First-principles data

W2HfMoS4Se4 (No. 6) was studied in PBE+D3(BJ), where its energy of mixing from WMoS2Se2 and WHfS2Se2 in the Pm structure equals -2.684 meV/atom.